[r2SCAN] BaSrSn₃O₈ (Cm): CBM effective mass = 0.37 mₑ
[PBEsol] NaSr₄Ta₃O₁₂ (Im-3m): CBM effective mass = 0.72 mₑ